{"compound": "MnTa2O6", "space_group": "P42/mnm", "method": "PBE0", "theoretical minimum direct band gap [eV]": 4.02, "ρ [g/cm³]": 8.02, "decomposition energy ΔE_d (compound minus competing phases) [meV per atom]": 7, "observed": "MnTa2O6 (manganotantalite, Pbcn): density 8.003 g/cm³ (given as specific gravity)"}
{"compound": "PbBi6O8(SO4)3", "space_group": "P-1", "method": "r2SCAN", "high-frequency dielectric constant ε_∞ (r2SCAN)": 5.13}
{"compound": "MoRe₂As₇", "space_group": "Fmm2", "method": "HSE06", "theoretical minimum direct band gap [eV]": 1.49}
{"compound": "C11b HfPd₂", "system": "He interstitial defect", "method": "r2SCAN", "He–host binding energy for a single guest atom [eV]": -3.09, "V(host + one He atom) − V(host) [Å3]": 9.5, "net spin moment change of the simulation cell after inserting one helium atom [Bohr magnetons]": 0.00}